Computed values

- L10 PtCd: r2SCAN meta-GGA EFG Vzz (Pt) 16.5 ×10²¹ V/m², (Vxx − Vyy)/Vzz at the Pt site 0.00
- TiV2Ru3 [P4/mmm]: r2SCAN meta-GGA EFG Vzz (Ti) 0.29 ×10²¹ V/m², (Vxx − Vyy)/Vzz at the Ti site 0.11, unsigned quadrupole coupling constant (QCC) of Ti 1.72 MHz, Ti NQR frequency ν_NQR (highest line) 0.369 MHz, EFG Vzz (V) -1.11 ×10²¹ V/m², (Vxx − Vyy)/Vzz at the V site 0.09